Computed values

[GGA-PBEsol] tetragonal ordered Ba0.5Sr0.5HfO3 (P4/mmm, #123): electron band mass = 0.46 m_0
[r²SCAN] orthorhombic tridymite (SiO2) (C2221, #20): electron band mass = 0.55 m_0 [measured: SiO2 (amorphous): electron mass 0.5 m_e (film, tunnelling effective mass, thermally grown thin oxide, Fowler-Nordheim tunnelling)]
[rev-vdW-DF2] monoclinic ordered W0.5Mo0.5SeTe (Cm, #8): electron band mass = 0.51 m_0
[GGA-PBE] rhombohedral ordered In0.2Ga0.8P (R3m, #160): electron band mass = 0.09 m_0
[GGA-PBEsol] InGa5P6 (P3m1), +5.4% shear strain between [1-100] and [11-20]: electron band mass = 0.37 m_0
[r²SCAN] monoclinic ordered Sc0.125Ga0.5Al0.375N (Pm, #6), -2% uniaxial strain along [100]: electron band mass = 0.26 m_0
[DFT-LDA] tetragonal ordered AlP0.75As0.25 (I-42m, #121): electron band mass = 0.30 m_0
[vdW-DF-C09] tetragonal AuCl (P42/ncm, #138) (remark: doubtful): electron band mass = 0.82 m_0
[GGA-PBEsol] SiGe5N8 (Pm), +1.5% biaxial strain in the (010) plane, other dimensions held: electron band mass = 0.26 m_0
[rev-vdW-DF2] monoclinic GaB3N4 (C2/m, #12): electron band mass = 0.71 m_0
[GGA-PBE] tetragonal Mg5Cd2O7 (I4/mmm, #139), +3% biaxial strain in the (001) plane: electron band mass = 0.25 m_0
[DFT-LDA] rhombohedral InBiC3N6 (R3c, #161): electron band mass = 1.27 m_0